We ran transition-state theory on rev-vdW-DF2//r2SCAN+rVV10 on MoO2Cl2 adsorbed on a full inhibitor layer of (dimethylamino)dimethyl(octyl)silane (bound by SiMe2(nOct)(NMe2) → SiC12H28N* + ½ H2; 2.6 per nm²) on clean Mo(110) (1.54 nm² cell, gas at 10 Pa) (remark: not checked against measurements; the adsorbed precursor is ionized, so this holds only at about one per cell; with estimated vibrations) and found that its log10 of the equilibrium fractional coverage by the intact molecule, ignoring reactions (400 °C) is -4.9. We ran transition-state theory on r2SCAN+rVV10 on bis(1-dimethylamino-2-propoxo)copper adsorbed on a full inhibitor layer of (dimethylamino)trimethylsilane (bound by SiMe3(NMe2) + H* → SiC3H9* + C2H7N; 0.7 per nm²) on methylated amorphous SiO2 (a model of SiOCH), with 2.8 Si-CH3 and 1.4 OH per nm² (1.45 nm² cell, gas at 10 Pa) (remark: not checked against measurements; one patch of a glass that a learned potential made; the slab may have a lower form; with estimated vibrations) and found that its log10 of the equilibrium fractional coverage by the intact molecule, ignoring reactions (250 °C) is -7.5. We ran transition-state theory on optB88-vdW//r2SCAN+rVV10 on H2O adsorbed on a full inhibitor layer of (diethylamino)trimethylsilane (bound by SiMe3(NEt2) → SiC7H18N* + ½ H2; 1.9 per nm²) on bare Ru(0001) (1.57 nm² cell, gas at 10 Pa) (remark: r2SCAN+rVV10 missed its lab check on layers' densities and losses; includes a rearrangement of the surface) and found that its log10 of the equilibrium fractional coverage by the intact molecule, ignoring reactions (250 °C) is -10.1. We ran transition-state theory on rev-vdW-DF2//r2SCAN+rVV10 on HfCl4 adsorbed on a full inhibitor layer of pivalic acid (bound by tBuCOOH + OH* → C5H9O2* + H2O; 3.3 per nm²), less one molecule per cell, on amorphous HfO2 with 6.7 OH per nm² (1.19 nm² cell, gas at 10 Pa) (remark: not checked against measurements; one patch of a glass that a learned potential made; with estimated vibrations) and found that its log10 of the equilibrium fractional coverage by the intact molecule, ignoring reactions (250 °C) is 0.0.